compound & symmetry & case & method & result \\
\hline
Sr2NbO4 & I4/mmm & +2% uniaxial strain along [110] & r²SCAN & density of states within about 0.2 eV of the Fermi level 0.423 states/eV per atom; energy relative to the unstrained cell 2.393 meV/atom; uniaxial stress, positive in tension 2.620 GPa \\
CsH2SI & Pmma & - & mBEEF & electron effective mass 0.51 m_e \\
InCoSi & P21/m & +2% biaxial strain parallel to (010) & GGA-PBEsol & volume 16 Å³/atom \\
Mg2Sr3BaSb2As2 & Cm & - & LDA & volume 31 Å³/atom \\